When (O₂)_i in a-InGaZnO₄ (void-adjacent site where it sits as triplet O₂ in charge state 0, one O not bonded to any metal, the other bonded to Zn at 2.46 Å) is calculated with HISS (remark: a learned potential made the glass; not checked against measurements, and a related check on crystals missed; one site in one model), the effective correlation energy U is 1.09 eV.